[r²SCAN + T-matrix] 3C-silicon carbide (space group F-43m, cubic), Ge substitutional on Si, zero net charge (remark: not checked against measurements): lowest resonance frequency in phonon scattering from the phase shifts, including broad resonances = 6.8 THz